transition-state theory on HSE06-D3(BJ)//r²SCAN+rVV10 with a CCSD(T) cluster correction run on low-cristobalite SiO2(101) carrying 4.9 single (Q³) SiOH groups per 100 Å², reaction O-H* + BMe3 → O-BMe2* + CH4 (first ligand exchange), simulation cell of area 1.63 nm² (remark: r2SCAN+rVV10 missed its lab check on barriers) finished: log10 of the first-order rate constant in s⁻¹ for barrier crossing from the adsorbed state at 300 °C = 2.2, log10 of the first-order rate constant in s⁻¹ for barrier crossing from the adsorbed state at 400 °C = 3.5
transition-state theory on ωB97M-V//r²SCAN+rVV10 run on H-covered Si(110), reaction Si3H8(g) + H* → Si2H5* + SiH4(g) (exchange with a surface group; the molecule's Si atom gives one of its own H atoms to the leaving group, and takes the surface's) at a surface Si atom, 1.25 nm² cell (remark: not checked against measurements) finished: log₁₀ of the first-order rate constant for reaction from the adsorbed state, in s⁻¹, at 800 °C = 4.4, log₁₀ of the first-order rate constant for reaction from the adsorbed state, in s⁻¹, at 1000 °C = 5.6
transition-state theory on RPBE//r²SCAN+rVV10 run on otherwise clean 1 ML Ge/Si(001)-(2×1), reaction C2H5* → H* + C2H4(g) (β-hydride elimination; the group's β H atom goes to a surface Ge atom that is two bonds from its site) at the two atoms of one dimer (Ge-C2H5 and Ge-H), surface supercell of 2.36 nm² (remark: not checked against measurements; a spin crossing wasn't calculated; a state with two lone dangling bonds may have a lower, spin-polarized form; the products lie above the transition state) finished: log10 of the rate constant in s⁻¹ at 400 °C = 1.4, log10 of the rate constant in s⁻¹ at 600 °C = 4.2, log10 of the rate constant in s⁻¹ at 800 °C = 5.9, log10 of the rate constant in s⁻¹ at 1000 °C = 7.2